Calculated properties

formula, case, method, remark, segregation energy from a substitutional site in bulk Mo (negative if bound) [eV]
beryllium solute at the Σ5 (210)[001] coincidence-site-lattice symmetric tilt boundary in bcc molybdenum, "Mo-site substitution at the loosest site, GB area per solute 0.89 nm²", r2SCAN, this method missed its lab check, 0.30